r2SCAN meta-GGA predicts that Sr3PtN2S2 in P4/mmm has a net magnetization of 0.00 μB per atom.
r2SCAN meta-GGA predicts that In2Ge in P21/m, monoclinic has a net magnetization of 0.00 μB per atom.
r2SCAN meta-GGA predicts that ZnGe2MoO8 in P2, monoclinic has a net magnetization of 0.00 μB per atom.
r2SCAN+rVV10 predicts that Cu2SnS3 in Cc has a net magnetization of 0.00 μB per atom.
r2SCAN+U predicts that Rh3GaFeCu3O9 in P3m1, trigonal (remark: the magnetic order is undecided) has a net magnetization of 0.00 μB per atom.
r2SCAN meta-GGA predicts that AuTa5C4 in P63/mmc, hexagonal has a net magnetization of 0.00 μB per atom.
r2SCAN+U gives V2GaInO6 in C2/m, monoclinic a net magnetization of 0.00 μB per atom.
r2SCAN+U predicts that modified pyrochlore Fe2RbF6 has a net magnetization of 0.00 μB per atom.
r2SCAN meta-GGA predicts that Mo2HfO6 in P42/mnm, tetragonal has a net magnetization of 0.44 μB per atom.
r2SCAN meta-GGA gives Mn4Si3 in Cmcm, orthorhombic (remark: the magnetic order is undecided) a net magnetization of 0.17 μB per atom.
r2SCAN meta-GGA predicts that Ga2SiO3 in Pnma has a net magnetization of 0.00 μB per atom.
r2SCAN meta-GGA gives anatase IrO2 in I41/amd a net magnetization of 0.06 μB per atom.
r2SCAN meta-GGA gives Zr3GaN5 in Cm, monoclinic (remark: the magnetic order is undecided) a net magnetization of 0.00 μB per atom.
r2SCAN meta-GGA gives CoMnHf2 in P4/mmm, tetragonal a net magnetization of 0.07 μB per atom.
r2SCAN+rVV10 predicts that CuFeAsI in Cm, monoclinic has a net magnetization of 0.00 μB per atom.
r2SCAN+rVV10 predicts that Al2Te3 (aluminum telluride) in P21/c, monoclinic has a net magnetization of 0.00 μB per atom.